First-principles data

Calculations on a neutral palladium-on-bismuth antisite (site 2 of 3) in Ba2Bi4CaPd3 (space group No. 115) (calculated in a cell of 30 atoms) with MGGAC yield a density of states N(E) averaged over approximately EF ± 0.4 eV of 0.488 states/eV per atom.

With HSE06+D3(BJ), we obtain for a neutral tellurium-on-niobium antisite in NbTe4Zr (space group No. 12) (36-atom simulation cell, with respect to the elemental phases) (remark: doubtful: it includes the strain energy of another functional's geometry) a formation energy E_f of 1.61 eV.

With PET-OMat-S (machine-learned potential), we obtain for Mo2NbSe4Te4Ti (space group No. 6) (remark: doubtful: it includes the strain energy of another functional's geometry) a ΔE_mix vs. Pmm2 TiMo2NbSe8 and Pmm2 TiMo2NbTe8 of -5.767 meV atom⁻¹.

Calculations on the (100) surface of Ba2CoB2O6 (space group C2/m) (12.5 Å film) with r²SCAN (remark: not the ground state) yield an electron affinity of 1.76 eV.

Calculations on CoTa8 (space group No. 139) with N12 yield a density of states N(E) averaged over approximately EF ± 0.2 eV of 0.999 states/eV per atom.

Calculations on the Cl6CsInZn (11-20) surface (space group No. 149) (6.5 Å slab) with HSE06 yield an E_vac − E_VBM of 8.43 eV.

Calculations on platinum-site rhodium (site 4 of 4) in ordered PtS0.25Se1.75 (space group No. 156) (1 of 12 replaced) with optB88-vdW yield a density of states N(E) averaged over approximately EF ± 0.4 eV of 0.194 states/eV per atom.

With PBEsol, we obtain for a neutral yttrium-on-indium antisite in In6LaY2 (space group No. 191) (27-atom simulation cell, with respect to the elemental phases) a formation energy E_f of 0.65 eV.

Calculations on a neutral O interstitial in PrBi2O4Br (space group P4/mmm) (32-atom cell, from the pure elements) with r²SCAN yield a formation energy E_f of 1.61 eV.

With SevenNet-l3i5 (machine-learned potential), we obtain for AlLa3O (space group No. 63) an arithmetic mean of the Voigt and Reuss shear moduli of 19.72 GPa, a Hill Young's modulus EH of 53.81 GPa, a VRH Poisson's ratio of 0.364, a longitudinal wave velocity of the polycrystalline aggregate of 3.924 km/s, a transverse wave speed cT in a polycrystalline solid of 1.813 km/s and an elastic-constant Debye temperature TD of 206.7 K.

Calculations on the Co5FeZn2 (100) surface (space group No. 139) (7.9 Å slab) with HSE06 yield a density of states N(E) averaged over approximately EF ± 0.2 eV of 0.202 states/eV per atom, a spin polarisation in the vicinity of the Fermi level of 3.45 % and a maximum local spin moment of 3.294 μ_B.

With r²SCAN, we obtain for boron-site gallium (site 1 of 3) in B4Y (space group No. 127) (1 of 32 replaced) a density of states N(E) averaged over approximately EF ± 0.4 eV of 0.120 states/eV per atom.